Calculated properties

Compound & Space group & Case & Functional & Remark & Static dielectric constant κ \\
\hline
HfAuAl & F-43m & - & DFT-PBEsol & doubtful & 24 \\
YCd2SbO6 & R3 & constrained to the YCd2AsO6 lattice & DFT-PBEsol & - & 15 \\
FrLuS2 & P63/mmc & - & DFT-r2SCAN & - & 12 \\
Ga4Se3S5 & P1 & (001)-plane biaxial strain: -1.2% & DFT-PBEsol & doubtful & 13 \\
Zn2SiTe4 & I-42m & - & DFT-PBEsol & - & 12 \\
Ca2TlIO6 & R3 & - & r2SCAN+D3(BJ) & - & 11 \\
CaZn7O8 & P3m1 & - & DFT-r2SCAN & - & 9 \\
MgCd3S2Se2 & R3m & at a pressure of 1.5 GPa & DFT-r2SCAN & - & 8 \\
SrCaNBr & R-3m & - & DFT-PBEsol & - & 15 \\
CsLuSe2 & P63/mmc & - & DFT-PBEsol & - & 13 \\
MgCd3S3Se & Cm & - & DFT-PBEsol & doubtful & 9 \\
Sr2PI & P-3m1 & - & DFT-PBEsol & - & 12 \\
GeZrSnO6 & Cm & - & DFT-r2SCAN & - & 16 \\
Be2HgZnTe4 & Pmm2 & - & DFT-PBEsol & - & 12 \\
KLiPdCl6 & P312 & (11-20)-plane biaxial strain: -1.6% & DFT-PBEsol & - & 6 \\
YGa3Al2N6 & P-4m2 & - & DFT-PBEsol & - & 11 \\
GaAl2B2N5 & Imm2 & - & DFT-PBEsol & - & 10 \\
NaBaAgSnS4 & I-4 & at 1 GPa & DFT-PBEsol & - & 12 \\
SrCa2As2 & P-3m1 & (0001)-plane biaxial strain: -1.2% & DFT-PBEsol & - & 14 \\
BeAl2SiN4 & I-42m & - & DFT-PBEsol & - & 9 \\
Mg6SSe2Te3 & Pm & -1.2% biaxial strain in the (100) plane & DFT-r2SCAN & - & 7 \\
NaCa2PO & P4/mmm & - & DFT-PBEsol & doubtful & 28 \\
CsVOBrCl3 & P1 & - & DFT-r2SCAN & doubtful & 6 \\
Cd6HfO8 & Fm-3m & - & DFT-r2SCAN & doubtful & 16 \\
Mg2HgZnS4 & P3m1 & - & DFT-PBEsol & doubtful & 10 \\
Cu2ZnCdV2O8 & C2/m & - & DFT-r2SCAN & doubtful: two programs disagree under PBEsol & 17 \\
Sr2Ga2Al2TeS7 & Cm & uniaxially strained by -2.4% along [100] & DFT-PBEsol & - & 10 \\
ZnGa4P4S & R3m & +1.5% biaxial strain in the (11-20) plane, other dimensions held & DFT-r2SCAN & - & 11 \\
vacancy-ordered double perovskite cesium hafnium bromide & Fm-3m & starting from the Fm-3m structure & r2SCAN+D3(BJ) & - & 6 \\
MgCdSi2As4 & I-4 & uniaxially strained by +2.4% along [110], zero transverse strain & DFT-PBEsol & doubtful & 15 \\
Sc2ZnGeO6 & R3 & - & DFT-PBEsol & - & 19 \\
CsRbLi2Zn2O4 & C222 & +1% uniaxial strain along [001] & r2SCAN+D3(BJ)-ATM & - & 12 \\